DFT results

1. MgHf5TiNbCo7Sb8 in R3m, no. 160: r²SCAN cell volume per atom 18.7 Å^3/atom